Simulation summary

BiLaNa2Te3S (Pm, monoclinic) was studied in HSE06 hybrid DFT, where its direction-averaged hole mass m_h (harmonic mean) equals 0.540 m_0.
Within AM05, HgBeS2 (Pmc2_1, orthorhombic) is found to have a direction-averaged hole mass m_h (harmonic mean) of 0.465 m_0.
PbIn2BaCl6 (R3, rhombohedral) was studied in DFT (PBEsol), where its direction-averaged hole mass m_h (harmonic mean) equals 2.890 m_0, its arithmetic mean of the Voigt and Reuss shear moduli equals 3.41 GPa, its E_VRH equals 9.49 GPa, its elastic constant C11 equals 28.10 GPa and its elastic constant C12 equals 21.70 GPa.
AuCsO2 (C2/m, monoclinic) was studied in DFT (PBEsol), where its direction-averaged hole mass m_h (harmonic mean) equals 1.300 m_0.
Li2Rb2GeO4 (C2/m, monoclinic) was studied in SCAN, where its direction-averaged hole mass m_h (harmonic mean) equals 2.037 m_0.
RbKCs2Te2 (P-4m2, tetragonal) was studied in HSE06 hybrid DFT (remark: doubtful), where its direction-averaged hole mass m_h (harmonic mean) equals 2.098 m_0.
Within r2SCAN meta-GGA, TaCa3N3 (Cmcm, orthorhombic) (remark: doubtful) is found to have a direction-averaged hole mass m_h (harmonic mean) of 0.534 m_0.
BaSiP2O8 (C2/m, monoclinic) was studied in BEEF-vdW, where its direction-averaged hole mass m_h (harmonic mean) equals 2.125 m_0.